Calculated properties

With PBE, we obtain for cubic SrZrO3 (Pm-3m) (+3% biaxial strain in the (111) plane, other dimensions held) an average nearest-neighbor distance of 2.294 Å, a smallest first-neighbour distance of strontium of 2.975 Å and a maximum distance from Sr to its first-shell neighbors of 3.033 Å.
With PBE, we obtain for ScYSi₂O₇ (C2, no. 5) (lattice parameters set to ScInSi₂O₇ values) an average nearest-neighbor distance of 1.727 Å and an average distance from the Y site to its 6 nearest neighbors of 2.266 Å.
Calculations on Ba3ZrSn2O9 (P4/mmm) (+1% uniaxial strain along [001], other dimensions held) with PBEsol yield an average nearest-neighbor distance of 2.250 Å, a smallest first-neighbour distance of tin of 2.075 Å and a maximum distance from Sn to its first-shell neighbors of 2.081 Å.
With PBE, we obtain for monoclinic Nb₆C₅ ([100] axis strained by +2.4%, remaining dimensions unchanged) an average nearest-neighbor distance of 2.150 Å, a smallest first-neighbour distance of carbon of 2.124 Å and a maximum distance from C to its first-shell neighbors of 2.320 Å.
With PBEsol, we obtain for EuAl₂Si₂ (P3̄m1, no. 164) (lattice parameters set to CaAl₂Si₂ values) an average nearest-neighbor distance of 2.597 Å and an average distance from the Eu site to its 6 nearest neighbors of 3.005 Å.
With PBEsol, we obtain for Fe₄CoPd (Pm, no. 6) (lattice parameters set to Fe₄CoNi values) an average nearest-neighbor distance of 2.357 Å and an average distance from the Pd site to its 8 nearest neighbors of 2.480 Å.
With PBEsol, we obtain for WReO₆ (Pmma, no. 51) (lattice parameters set to WMoO₆ values) an average nearest-neighbor distance of 1.888 Å and an average distance from the Re site to its 6 nearest neighbors of 1.886 Å.
With PBE, we obtain for Nd₂SbO₂ (I4/mmm, no. 139) (+2% (110) biaxial strain, out-of-plane dimension fixed) an average nearest-neighbor distance of 2.584 Å, a smallest first-neighbour distance of neodymium of 2.319 Å and a maximum distance from Nd to its first-shell neighbors of 2.319 Å.
With rev-vdW-DF2, we obtain for MoO₃ (molybdenum trioxide) (Cmcm, no. 63) ([100], [001] shear strain component = +2.4%) an average nearest-neighbor distance of 1.802 Å, a smallest first-neighbour distance of molybdenum of 1.679 Å and a maximum distance from Mo to its first-shell neighbors of 1.679 Å.
Calculations on ordered InTe₀.₅Se₀.₅ (R3m, no. 160) with PBE+D3(BJ) yield an average nearest-neighbor distance of 2.756 Å, a lattice parameter a of 4.190 Å, a length of lattice vector c of 25.45 Å and an average distance from the In site to its 4 nearest neighbors of 2.772 Å.
With LDA, we obtain for Cd₆ZnS₇ (I4̄m2, no. 119) (-3% (110) biaxial strain, out-of-plane dimension fixed) an average nearest-neighbor distance of 2.411 Å, a smallest first-neighbour distance of cadmium of 2.445 Å and a maximum distance from Cd to its first-shell neighbors of 2.448 Å.
Calculations on ordered Ga₀.₅Al₀.₅ (R3̄m, no. 166) ([11̄00], [0001] shear strain component = +3%) with PBE yield an average nearest-neighbor distance of 2.909 Å and a maximum distance from Al to its first-shell neighbors of 2.970 Å.
Calculations on RbCuAlN2 (P-4m2) (+1.5% biaxial strain in the (001) plane, other dimensions held) with PBEsol yield an average nearest-neighbor distance of 2.185 Å, a smallest first-neighbour distance of copper of 1.965 Å and a maximum distance from Cu to its first-shell neighbors of 1.965 Å.
With PBEsol, we obtain for ordered Co₂Ge₀.₇₅Si₀.₂₅ (Pmm2, no. 25) (lattice parameters set to Pd₈Ge₃Si values) an average nearest-neighbor distance of 2.418 Å and an average distance from the Co site to its first coordination shell of 2.771 Å.
Calculations on CaRh₂O₄ (Fd3̄m, no. 227) ([001], [110] shear strain component = +1.5%) with PBE yield an average nearest-neighbor distance of 2.098 Å, a smallest first-neighbour distance of oxygen of 2.074 Å and a maximum distance from O to its first-shell neighbors of 2.244 Å.
Calculations on GeSc₄Te₇ (P3̄m1, no. 164) (+1.6% (0001) biaxial strain, out-of-plane dimension fixed) with rev-vdW-DF2 yield an average nearest-neighbor distance of 2.905 Å, a smallest first-neighbour distance of tellurium of 2.850 Å and a maximum distance from Te to its first-shell neighbors of 3.075 Å.
Calculations on a 2D sheet of As₂STe₂ with PBE yield an average nearest-neighbor distance of 2.749 Å, a thickness between the outermost atoms of 6.716 Å, a lattice parameter a of 3.936 Å and an average distance from the As site to its first coordination shell of 2.788 Å.
With PBE, we obtain for Zr₄CoAu (I422, no. 97) ([100], [001] shear strain component = +1.2%) an average nearest-neighbor distance of 2.776 Å, a smallest first-neighbour distance of gold of 2.671 Å and a maximum distance from Au to its first-shell neighbors of 2.851 Å.
With PBEsol, we obtain for Mn₃PtN (P4̄m2, no. 115) (-3.6% (001) biaxial strain, out-of-plane dimension fixed) an average nearest-neighbor distance of 2.013 Å, a smallest first-neighbour distance of nitrogen of 1.860 Å and a maximum distance from N to its first-shell neighbors of 1.907 Å.
With PBE, we obtain for ordered NbAs₀.₅P₀.₅ (Imm2, no. 44) (+2% (001) biaxial strain, out-of-plane dimension fixed) an average nearest-neighbor distance of 2.601 Å, a smallest first-neighbour distance of niobium of 2.566 Å and a maximum distance from Nb to its first-shell neighbors of 2.663 Å.
With PBE+D3(BJ), we obtain for HfZrV2S8 (P2/m) (+4.5% shear strain between [010] and [100]) an average nearest-neighbor distance of 2.404 Å, a smallest first-neighbour distance of vanadium of 2.377 Å and a maximum distance from V to its first-shell neighbors of 2.403 Å.
Calculations on PbSi3C2Ge2 (Pm) (+2% uniaxial strain along [001], other dimensions held) with PBE yield an average nearest-neighbor distance of 2.144 Å, a smallest first-neighbour distance of silicon of 1.851 Å and a maximum distance from Si to its first-shell neighbors of 3.210 Å.
With LDA, we obtain for Fe₂CoNi (P4/mmm, no. 123) ([001] axis strained by +1%, remaining dimensions unchanged) an average nearest-neighbor distance of 2.405 Å, a smallest first-neighbour distance of iron of 2.403 Å and a maximum distance from Fe to its first-shell neighbors of 2.849 Å.
Calculations on FeNiB₂ (Pmn2₁, no. 31) ([001], [010] shear strain component = +2.25%) with PBE yield an average nearest-neighbor distance of 1.963 Å, a smallest first-neighbour distance of boron of 1.841 Å and a maximum distance from B to its first-shell neighbors of 2.196 Å.
With PBEsol, we obtain for Ca₂Sb (I4/mmm, no. 139) (lattice parameters set to La₂Sb values) an average nearest-neighbor distance of 3.284 Å and an average distance from the Ca site to its first coordination shell of 3.300 Å.
With PBE+D3(BJ), we obtain for 3R-gallium selenide (+2% (0001) biaxial strain, out-of-plane dimension fixed) an average nearest-neighbor distance of 2.482 Å, a smallest first-neighbour distance of gallium of 2.459 Å and a maximum distance from Ga to its first-shell neighbors of 2.506 Å.
Calculations on ZrPtS₄ (C2/m, no. 12) (+1.5% (100) biaxial strain, out-of-plane dimension fixed) with PBE+D3(BJ) yield an average nearest-neighbor distance of 2.455 Å, a smallest first-neighbour distance of sulfur of 2.432 Å and a maximum distance from S to its first-shell neighbors of 2.576 Å.
With PBEsol, we obtain for FePt₃B₄ (Cm, no. 8) (lattice parameters set to FeNi₃B₄ values) an average nearest-neighbor distance of 1.904 Å and an average distance from the Pt site to its 7 nearest neighbors of 2.147 Å.
Calculations on Al4TeSe2S (P3m1) (+1.6% uniaxial strain along [1-100], other dimensions held) with PBE+D3(BJ) yield an average nearest-neighbor distance of 2.477 Å, a smallest first-neighbour distance of tellurium of 2.611 Å and a maximum distance from Te to its first-shell neighbors of 2.615 Å.
With PBEsol, we obtain for SrScSn₂Si₂ (Amm2, no. 38) (-1.5% (001) biaxial strain, out-of-plane dimension fixed) an average nearest-neighbor distance of 2.848 Å, a smallest first-neighbour distance of tin of 2.811 Å and a maximum distance from Sn to its first-shell neighbors of 3.561 Å.
With PBEsol, we obtain for rock-salt sodium chloride (Fm3̄m, no. 225) (lattice parameters set to AgCl values) an average nearest-neighbor distance of 2.722 Å and an average distance from the Na site to its 6 nearest neighbors of 2.722 Å.
Calculations on P (phosphorus) (Cmce, no. 64) (+2.4% (010) biaxial strain, out-of-plane dimension fixed) with PBE+D3(BJ) yield an average nearest-neighbor distance of 2.250 Å, a smallest first-neighbour distance of phosphorus of 2.250 Å and a maximum distance from P to its first-shell neighbors of 2.257 Å.